First-principles data

| formula | space group | functional | energy of mixing from CdO and MgO in the F-43m structure [meV/atom] |
|---|---|---|---|
| MgCdO2 | P-4m2 | SevenNet-l3i5+D3(BJ) (machine-learned potential) | 8.688 |